DFT results

Crystal  Symmetry  Theory  Mean distance from Ga to its 6 nearest neighbours [Å]
SrYAl2Ga2  Imm2  r²SCAN  2.833